Calculated properties

crystal & symmetry & case & method & cell volume per atom [Å³/atom] \\
\hline
LiSb$_{3}$O$_{4}$Cl$_{2}$ & Amm2 & +1% (100) biaxial strain & MACE-MPA-0 (machine-learned potential) & 17.5 \\
ordered Mg$_{0.5}$Hg$_{0.5}$Se & P$\bar{4}$m2 & +2.4% (001) biaxial strain & PET-OMat-S (machine-learned potential) & 29.1 \\
AgCuAl$_{2}$Se$_{4}$ & I$\bar{4}$2m & - & PET-OMAD-S (machine-learned potential) & 22.6 \\
MgHg$_{2}$O$_{3}$ & Pmm2 & - & r2SCAN meta-GGA & 15.3 \\
Ti$_{2}$Pt$_{3}$Ga & P4/mmm & - & DFT-LDA & 14.9 \\
BaSrLuAsO6 & F-43m & - & MACE-MPA-0 (machine-learned potential) & 13.4 \\
LaOs2Al2B & P4/mmm & - & TM & 16.6 \\
ordered In$_{0.25}$Ga$_{0.75}$As & I$\bar{4}$2m & - & HSE06 hybrid DFT & 24.2 \\